formula	symmetry	system	method	remark	extrinsic diffusion activation energy (fixed vacancy concentration) [eV]
MoC	P-6m2	vacancy-assisted Pt migration, replacing molybdenum, with a molybdenum-site vacancy as its partner	RPBE on r2SCAN geometries	the same calculation in r2SCAN missed its lab check	2.52
Ta2C	P-3m1	vacancy-assisted Re migration, replacing tantalum, with a tantalum-site vacancy as its partner	r2SCAN	this method missed its lab check; a structure wasn't relaxed in its final electronic state	3.55